Formula, Symmetry, Case, Method, Remark, Result
beryllium–calcium neutral-atom pair in isolation, -, lowest unrestricted SCF solution located, scalar-relativistic CCSD(T), unlike r2SCAN's, net number of unpaired spins (0.125 Å apart) 2; net number of unpaired spins (2.4 Å apart) 0.00
the Σ29 (423)[11-2] symmetric tilt grain boundary in rock-salt MgO, -, -, HSE06 hybrid DFT, not checked against measurements, grain boundary energy 2.349 J/m²
monoclinic hafnium(IV) oxide, "P21/c, #14", "substitutional S impurity at the O site (S_O), O site with Hf coordination number 3 and average bond distance 2.08 Å, supercell moment 1 μB for charge +1, 0 μB for charge 0", HISS, it has rearranged away from the named sites; one charge is never the lowest (negative U); this method missed its lab check, transition level above valence band (+1/0) 2.01 eV; transition level below conduction band (+1/0) 4.56 eV
OH⁻-induced splitting of the Ge–N bond in the oxidized germanium nitride surface model Ge(OH)3-NH2 under aqueous conditions, -, "3 extra explicit H2O, [etchant] = 1 M, associative pathway", PBE0-D3(BJ)/SMD//B3LYP-D4, this method missed its lab check, "Gibbs energy barrier at 25 °C (largest rise from the reactants or any minimum reached first) 30.8 kJ/mol; log10 of the Eyring rate per bond in s⁻¹ (25 °C, 1 mol/L of etchant) 7.4"
Rh2Si, "Pnma, #62", V_Rh-V_Si divacancy, GGA-PBEsol, the same calculation in r2SCAN missed its lab check on diffusion in compounds; a lower path may exist, "activation energy of diffusion, formation plus migration (along c, stoichiometric crystal at 300 °C) 4.41 eV"
krypton–silver neutral-atom pair in isolation, -, lowest-lying electronic state obtained, scalar-relativistic r2SCAN, -, highest occupied orbital energy (0.7 Å apart) -2.26 eV; highest occupied orbital energy (0.8 Å apart) -2.29 eV; highest occupied orbital energy (0.9 Å apart) -2.56 eV; highest occupied orbital energy (1 Å apart) -2.84 eV; highest occupied orbital energy (1.1 Å apart) -3.10 eV; highest occupied orbital energy (1.2 Å apart) -3.29 eV
CH3 on Se's site in free-standing monolayer 2H-WSe2, -, -, dielectric-dependent range-separated hybrid r2SCAN, -, most stable charge with Fermi level in mid gap 1 e; highest stable charge 1 e; lowest stable charge -1 e
Hf(OtBu)4 adsorbed on bare W(110), -, "coverage 0.67 per nm², intact", r2SCAN+rVV10, this method missed its lab check, adsorption energy (negative if bound) -3.38 eV
"monoclinic HfO2, space group P21/c, with Sc on 12.5% and Ta on 12.5% of cation sites", -, "zero stress, one Hf24Sc4Ta4O64 special quasirandom structure (SQS)", r2SCAN+rVV10, -, mean Bader charge of Sc 2.12 e; mean Bader charge of Hf 2.72 e; mean Bader charge of Ta 3.04 e; mean Bader charge of O -1.34 e
Rh3Te2, Cmcm, "r2SCAN structure, axes a < c < b", r2SCAN + SOC, -, ballistic conductance per area (across the (111) plane) 0.544 ×10¹⁵ S/m²
In-doped wurtzite AlN with In on 33.3% of cation sites, -, "(0001) film, biaxial strain ε = +3%, one quasi-random cation arrangement in an Al32In16N48 cell", GGA-PBEsol, the same calculation in r2SCAN+rVV10 missed its lab check, optical permittivity perpendicular to c 5.66; optical permittivity along c 5.88
B-ditantalum pentoxide, "C2/c, #15", substitutional Cr impurity at the Ta site (Cr_Ta), r2SCAN meta-GGA, -, "local moment on the Cr atom (charge -2, in its PAW sphere) 2.58 μB"
Cu, Fm-3m, "cleavage through a sheet of Be on Cu sites in the (111) plane, 4.52 Be per nm² or 1 per 4 primitive cells of the plane, neutral cell, cut between atomic planes 2.06 Å apart", r2SCAN meta-GGA, not checked against measurements, relaxed work of separation (both faces together) 3.22 J/m²
adsorbed Ni(CH2CHCH2)2 on Ni(111), -, -, rev-vdW-DF2, -, zero-point energy change on adsorption -0.1 eV; net Bader charge on the adsorbate -0.42 e; work function change on adsorption (one adsorbate per 0.85 nm²) -1.31 eV; highest harmonic wavenumber of the adsorbate 3075 cm-1
"Gd,Ti-codoped t-ZrO2 (P42/nmc) with 12.5% Gd and 6.25% Ti on the cation sublattice and 3.12% of O sites vacant for charge compensation", -, "zero stress, one Zr26Gd4Ti2O62 special quasirandom structure (SQS)", r2SCAN+rVV10, "this method missed its lab check; the tetragonal cell is distorted, and is tetragonal only on average; the cell is held, and may deform if free", mean static permittivity (at fixed strain) 34.5; lowest principal static permittivity (at fixed strain) 28.1; middle principal static permittivity (at fixed strain) 36.1; highest principal static permittivity (at fixed strain) 39.3
Zn(C2H5)(acac) on Ru(0001), -, acac: acetylacetonate, optB88-vdW//rev-vdW-DF2, the same calculation in rev-vdW-DF2 missed its lab check, "adsorption energy (negative if bound) -2.46 eV; formation energy (against Zn(s), CH4(g), H2O(g) and H2(g)) 4.32 eV"
aqueous cleavage of the Si-O bond of SiF3-OSO2OH (a cluster model of SiO2 in sulfuric acid) by acid hydrolysis with H3O⁺, -, "3 extra explicit H2O, [etchant] = 1 M, associative pathway", ωB97M-V/C-PCM//B3LYP-D4, "this method missed its lab check; no saddle was found, so a constrained structure stands in for it; probably too high, as the hydronium must stay beside the bond", "Gibbs energy of the second transition state relative to the separated reactants (Si-O forms, 25 °C) 47.2 kJ/mol"
near-interface O vacancy with incorporated H in the HfO2/Si(001) stack, -, "0.3 Å into the amorphous HfO2 from interface 1, the upper (001) face of Si against HfO2", HSE06 hybrid DFT, one site in one model, "net spin moment (charge state -1) 0.00 μB; length of the H atom's shortest bond, to Si (charge state -1) 1.497 Å; intrinsic atomic orbital (IAO) charge of the H atom (charge state -1) -0.15 e"
V_O in a-In-Ga-Zn-O (In:Ga:Zn = 2:3:1), -, "number of atoms: 174, sample index: 7", HISS, a learned potential made the glass; not checked against measurements, "transition level below conduction band (+2/0, between each charge's most stable site) -0.01 eV"
Si(001) with an overlayer of Si4O5N2, -, N atom (bonded to 1 H at 1.03 Å and 3 Si at 1.80 to 1.83 Å; bonded to the added H; 1.9 Å into the amorphous Si4O5N2 from the interface) at interstitial H (charge +1; 1.7 Å into the amorphous Si4O5N2 from the interface) in a stack, r2SCAN ΔSCF on HSE06 geometries, atoms' shifts narrowly missed their lab check; one small model of the interface, core-level N 1s binding-energy shift (relative to the same atom without the defect) 2.88 eV
TiSi2, Cmcm, "randomly placed Si vacancies, 3.0 per 100 lattice sites, or 5% of the Si sites", GGA-PBEsol, -, density 4.06 g/cm³; volume change from the perfect crystal with as many sites (uncertain by 0.5 points or more) -0.8 %
amorphous In-Ga-Zn-O (In:Ga:Zn = 3:2:1), -, "O atom (bonded to 2 In and 1 Ga; to 3 In and 1 Ga without the defect; 3.09 Å from the defect) at interstitial H (charge -1; as a hydroxyl; nearest metals Zn at 2.6 Å, Ga at 2.6 Å, In at 2.8 Å, Ga at 2.9 Å and Zn at 3.3 Å)", r2SCAN meta-GGA, "such values missed their lab check; a learned potential made the glass; metals trap two of the electrons, and in HSE06 such forms are almost never as stable as charge +1; includes a lasting rearrangement of the glass", quadrupole coupling C_Q of ¹⁷O 3.46 MHz; field-gradient asymmetry η 0.47
otherwise clean Si(001)-2×1, -, "reaction C(CH3)3* → H* + CH2C(CH3)2(g) (β-hydride elimination; the group's β H atom goes to a surface Si atom that is two bonds from its site) at the two atoms of one dimer (Si-C(CH3)3 and Si-H), 2.36 nm² cell", transition-state theory on RPBE//r2SCAN+rVV10, "not checked against measurements; a state with two lone dangling bonds may have a lower, spin-polarized form", log10 of the rate constant of crossing the barrier in s⁻¹ (400 °C) 0.2; log10 of the rate constant of crossing the barrier in s⁻¹ (600 °C) 3.2; log10 of the rate constant of crossing the barrier in s⁻¹ (800 °C) 5.1; log10 of the rate constant of crossing the barrier in s⁻¹ (1000 °C) 6.5
the reaction SiH3N(CH3)2* → SiH2N(CH3)2* + H* on Si-terminated tetragonal WSi2(112), -, -, r2SCAN+rVV10//rev-vdW-DF2, the same calculation in rev-vdW-DF2 missed its lab check; the saddle has no imaginary mode on a rigid slab, activation barrier from the adsorbed reactant 0.39 eV; energy of the transition state relative to the gas-phase reactant -1.04 eV